Computed values

Formula  Symmetry  System  Theory  Remark  Result
SrW2O6  C2/m  (010)-oriented surface, film thickness 13.2 Å  HSE06  -  γ_surf 0.89 J m⁻²
Ca2NI  P63/mmc  neutral N vacancy (V(N)), 32-atom supercell, referenced to the pure elements  LDA  doubtful: it includes the strain energy of another functional's geometry  formation energy 3.83 eV
AgZn2AlSe4  I-42m  -  HSE06  -  unit-cell parameter a 5.839 Å; unit cell dimension c 11.24 Å; theoretical density 5.037 g/cm3; average nearest-neighbor distance ⟨d_NN⟩ 2.449 Å; shortest interatomic distance 2.397 Å
GeSi5C2  P3m1  (11-20)-oriented surface, film thickness 8.4 Å  BLYP  -  conduction band minimum below the vacuum level 4.25 eV
Sc5Co  C2/m  (100)-oriented surface, film thickness 5.1 Å  HSEsol  -  work function 3.49 eV
Ca2ZnCdAsP  Pm  -  MACE-MPA-0 (machine-learned potential)  -  atomic volume 24.1 Å^3/atom
CsHg2GaSe4  I222  (001)-oriented surface, film thickness 9.1 Å  r2SCAN  -  conduction band minimum below the vacuum level 3.69 eV
fluorite-type AuIn2  -  Y substituting for In (Y(In)), 1 in every 16 substituted  LDA  -  density of states within about 0.4 eV of the Fermi energy 0.372 states/eV per atom
FeIrMnGa  F-43m  -  HSE06  -  density of states within about 0.4 eV of the Fermi energy 0.495 states/eV per atom; DOS spin polarization near E_F -38.40 %; max. atomic spin moment m_s 4.186 μB
La2Sn5  P2/m  neutral Sn vacancy (V(Sn)) (site 2 of 6), calculated in a cell of 28 atoms  r2SCAN  -  density of states within about 0.4 eV of the Fermi energy 0.509 states/eV per atom
W3MoS6Se2  Imm2  Te substituting for Se (Te(Se)), 1 in every 4 substituted  rMS-RPBEl  doubtful: it includes the strain energy of another functional's geometry  substitution energy 0.69 eV
Nb4AuAlC2  P-6m2  (11-20) surface, 6.2 Å film  HSE06  -  computed band-gap energy 0.00 eV
BaPd2InAl  P4/nmm  -  mBEEF  doubtful  density of states within about 0.2 eV of the Fermi energy 0.578 states/eV per atom
Pb5STe4  C2/m  neutral Pb vacancy (V(Pb)) (site 2 of 3), calculated in a cell of 30 atoms  HSE06  -  computed width of the largest electronic gap close to E_F 1.347 eV; computed E_LUMO − E_HOMO 0.000 eV
CdZn5O6  C222  S substituting for O (next to 1 Cd and 3 Zn), 1 in 12  HSE06  -  computed width of the largest electronic gap close to E_F 1.766 eV; computed E_LUMO − E_HOMO 1.766 eV
Hf2ZrNi3Ga3  Amm2  -  PET-OMat-S (machine-learned potential)  -  Hill shear modulus 62.44 GPa; polycrystalline Young's modulus (Hill) 163.3 GPa; largest normal-mode wavenumber at the simulation cell's Brillouin-zone center 243.6 cm^-1; mixing energy relative to HfNiGa and ZrNiGa in the P-62m structure 0.028 meV per atom; ν_H 0.308; longitudinal sound speed in the polycrystalline material 4.772 km s⁻¹
CsClF6  R-3m  (11-20)-oriented surface, film thickness 8.6 Å  SG4  -  conduction band minimum below the vacuum level 4.77 eV
HfTi5AlC3  R3m  neutral Ti self-interstitial (Ti(i)), calculated in a cell of 40 atoms  SOGGA11  -  density of states within about 0.4 eV of the Fermi energy 0.550 states/eV per atom
ScCu2Si  Cmcm  -  r2SCAN+D3(BJ)-ATM  -  density of states within about 0.2 eV of the Fermi energy 0.377 states/eV per atom
TiV6Mo5  Cmmm  -  PET-OMat-S (machine-learned potential)  -  Hill shear modulus 34.36 GPa; polycrystalline Young's modulus (Hill) 97.45 GPa; ν_H 0.418; longitudinal sound speed in the polycrystalline material 5.555 km s⁻¹; transverse sound velocity v_t of the polycrystalline aggregate 2.082 km s⁻¹; θ_D from elastic constants 288.2 K
Zr2Ti2BiSb  I4mm  -  PBEsol  without LO-TO splitting  top zone-centre optical mode 294 cm^-1
RhGeTe  Pbca  -  r2SCAN  -  atomic volume 19.9 Å^3/atom
Au12InSb3  Fmm2  -  PBEsol  doubtful: the k-mesh, or the interpolation on it, may be too coarse  unit-cell parameter a 9.829 Å; unit cell dimension b 11.80 Å; unit cell dimension c 10.26 Å
Ca3PClBr2  P4/mmm  -  PBEsol  -  enthalpy of formation -1.94 eV/atom
In3AlSb4  Cm  Ge substituting for Sb (site 6 of 8), 1 in 16  PBEsol  doubtful: it relaxed to a cell whose proportions differ from the given one's by over 8%  substitution energy 0.67 eV
NbMo3Al4  I4mm  -  HSE06  -  enthalpy of formation -0.23 eV/atom
CrB-type molybdenum monoboride  -  (100)-oriented surface, film thickness 4.7 Å  PBEsol+DMFT  -  highest long-lived on-site d-electron moment in the paramagnetic (PM) phase 0.203 μB; maximum equal-time d-shell moment 1.794 μB; quasiparticle mass enhancement 1.145
MgYCu4  F-43m  Au substituting for Cu (Au(Cu)), 1 in every 16 substituted  r2SCAN  -  substitution energy -0.74 eV
Cr2HfZrN4  R3m  Ni substituting for Cr (Ni(Cr)) (site 1 of 2), 1 in every 8 substituted  HISS  -  total spin moment per cell 20.87 μB; max. atomic spin moment m_s 2.638 μB
Ni5Ga2Sb  I4/mmm  (100)-oriented surface, film thickness 5.6 Å  LDA  -  density of states within about 0.2 eV of the Fermi energy 0.749 states/eV per atom
Nb4VSi3  C2/c  neutral vanadium vacancy (Vac(V)), 32-atom supercell, referenced to the pure elements  BEEF-vdW  doubtful: it includes the strain energy of another functional's geometry  formation energy 2.97 eV
MnNi6Ga  P-6m2  -  rev-vdW-DF2  doubtful: it includes the strain energy of another functional's geometry  enthalpy of formation -0.16 eV/atom